DFT results

vacant O site near the boundary between non-crystalline HfO2 and non-crystalline In2O3, 1.3 Å into the amorphous In2O3 from interface 1, total charge +2, reaction: H in the O vacancy + H on a nearby anion → the vacancy + H2; HSE06 hybrid DFT (remark: one path at one site in one model; the reactants have a lower arrangement; not checked against measurements); forward reaction barrier: 0.59 eV; reaction energy: 0.34 eV
amorphous oxide with a metal composition of In:Ga:Zn = 2:3:1, In atom (bonded to 5 O; 3.06 Å from the defect) at interstitial H (charge -1; as H on metal; nearest metals In at 1.8 Å, Ga at 1.8 Å, Zn at 2.8 Å, Ga at 3.0 Å and In at 3.1 Å); r2SCAN meta-GGA (remark: such values missed their lab check, which had only other elements; a learned potential made the glass; usually not the lowest form at this charge; the sign means little, as η is near 1); ¹¹⁵In quadrupole coupling C_Q (eQV_zz/h): 137 MHz; EFG asymmetry parameter η: 0.90
dissociation of gaseous InCl2(OCH2CF3)⁺ into InCl(OCH2CF3) and Cl⁺; ωB97M-V//ωB97X-D3(BJ) (remark: not checked against measurements); energy change on dissociation at 0 K: 6.91 eV
gaseous Mo(NtBu)Cl2, name: (tert-butylimido)dichloromolybdenum; PBE0-D3(BJ)//ωB97X-D3(BJ) (remark: not checked against measurements; a ground state's spin is unsure); EA_ad: 1.36 eV; vertical detachment energy of the anion: 1.40 eV
monoclinic HfO2 in P21/c, #14, sulfur atom occupying an oxygen lattice site, charge +2, on the O site with 3 Hf at 2.04 to 2.14 Å, atom: O with 1 S at 1.72 Å and 3 Hf at 2.15 to 2.27 Å, 1.7 Å from the defect; HSE06 ΔSCF on r2SCAN geometries (remark: such values missed their lab check); O 1s BE shift referenced to the same crystallographic site in the pristine host: 2.63 eV; O 1s BE shift referenced to the mean over O sites in the pristine host: 2.37 eV
free pair of neutral phosphorus and gold atoms, lowest state found, impact parameter b = 0, vs. E_cm; scalar-relativistic ωB97M-V (remark: not checked against measurements); distance of closest approach at 1 eV: 1.742 Å; distance of closest approach at 3 eV: 1.665 Å; distance of closest approach at 10 eV: 1.508 Å; distance of closest approach at 30 eV: 1.305 Å; distance of closest approach at 100 eV: 1.055 Å; distance of closest approach at 300 eV: 0.828 Å
SiF3N(CH3)2 adsorbed on Si-terminated tetragonal WSi2(112); rev-vdW-DF2 (remark: this method missed its lab check on binding energies); adsorption Gibbs free energy ΔG_ads(T, p) at T = 200 °C and p = 10 Pa, harmonic approximation: 0.57 eV; adsorption Gibbs free energy ΔG_ads(T, p) at T = 300 °C and p = 10 Pa, harmonic approximation: 0.85 eV; adsorption Gibbs free energy ΔG_ads(T, p) at T = 400 °C and p = 10 Pa, harmonic approximation: 1.12 eV
ZnInGaO4 in R3m, Ta on Ga's site, ordered model, charge +2, no free-carrier scattering, 1e20 defects/cm³; PBEsol (partly with r2SCAN force constants) + T-matrix and Boltzmann transport (remark: the same calculation in r2SCAN missed its lab check on dopants that give free carriers; the defect's scattering is probably a little low; the real, disordered material conducts heat much less well); average phonon-defect scattering rate at 0.5 THz due to force-constant changes only: 0.013 ns⁻¹; average phonon-defect scattering rate at 1 THz due to force-constant changes only: 0.18 ns⁻¹; average phonon-defect scattering rate at 1.5 THz due to force-constant changes only: 0.86 ns⁻¹; average phonon-defect scattering rate at 2 THz due to force-constant changes only: 3.2 ns⁻¹; average phonon-defect scattering rate at 3 THz due to force-constant changes only: 41 ns⁻¹; average phonon-defect scattering rate at 4 THz due to force-constant changes only: 60 ns⁻¹